DFT results

compound, symmetry, system, method, V/N [A^3/atom]
Sc₃AlN₄, C2/m, "(001) biaxial strain, ε = -0.75%", PBEsol, 10
MoCu2Ni, P4/mmm, -, PBEsol, 12